gaseous Al(acac)2, name: bis(acetylacetonato)aluminium | ωB97M-V without VV10//ωB97X-D3(BJ) | electric dipole moment 6.43 D
gaseous CuH | ωB97X-D3(BJ) | electric dipole moment 3.02 D
gaseous Rh(OMe)3, name: trimethoxorhodium | ωB97M-V without VV10//ωB97X-D3(BJ) | electric dipole moment 3.18 D
isolated system of one neutral sulfur atom and one neutral antimony atom, lowest electronic state found, positive if the Sb end is positive | scalar-relativistic r2SCAN | dipole moment at a separation of 0.6 Å -1.52 D | dipole moment at a separation of 0.7 Å 0.92 D | dipole moment at a separation of 0.8 Å 1.34 D | dipole moment at a separation of 0.9 Å 0.94 D | dipole moment at a separation of 1 Å 0.37 D | dipole moment at a separation of 1.1 Å -0.14 D
gaseous HfI(NMe2)3 | PBE0-D3(BJ) | electric dipole moment 3.65 D | energy of the highest-lying occupied molecular orbital -6.48 eV | calculated energy difference between the LUMO and the HOMO 6.09 eV | E_ZPE 643.2 kJ mol⁻¹ | S⦵(298 K) 573 J/(mol K) | harmonic IR peak position of the most intense band 2979 cm^-1
gaseous GeH3Cl | PBE0-D3(BJ) | electric dipole moment 2.06 D | energy of the highest-lying occupied molecular orbital -8.76 eV | calculated energy difference between the LUMO and the HOMO 8.04 eV | E_ZPE 64.3 kJ mol⁻¹ | S⦵(298 K) 264 J/(mol K) | harmonic IR peak position of the most intense band 2184 cm^-1
gaseous C2F5, name: pentafluoroethyl radical | ωB97M-V without VV10//ωB97X-D3(BJ) | electric dipole moment 0.48 D
an isolated pair of neutral Pt and Pb atoms, lowest electronic state found, positive if the Pb end is positive | scalar-relativistic r2SCAN | dipole moment at a separation of 1.6 Å 0.63 D | dipole moment at a separation of 1.8 Å 0.88 D | dipole moment at a separation of 2 Å 1.39 D | dipole moment at a separation of 2.2 Å 2.04 D